TaVO5 [No. 6] was studied in PBE, where its formation enthalpy equals -2.51 eV/atom.

Mg6SeTe5 [No. 8] was studied in PBEsol, where its formation enthalpy equals -0.88 eV/atom.

Within LDA, Ir6PtNi [No. 187] (remark: doubtful: it includes the strain energy of another functional's geometry) is found to have a formation enthalpy of 0.17 eV/atom.

Within LDA, ReSSe [No. 156] (remark: doubtful: it includes the strain energy of another functional's geometry) is found to have a formation enthalpy of -0.30 eV/atom.